r2SCAN+rVV10 run on amorphous SiO2 with 4.1 OH per nm², band of the bend of OH bonded to Si (the lower in wavenumber of 2 such; 4 modes per cell) at the reacting site before the step O-H* + SiMe3Cl → O-SiMe3* + HCl, 1.5 nm² cell (remark: one small patch, and a learned potential made the glass) finished: share of the assigned vibration in the band = 67 %